Compound, Symmetry, System, Method, Surface energy [J/m2]
NaTmW2O8, P2/c, (010) surface, DFT (r2SCAN), 0.43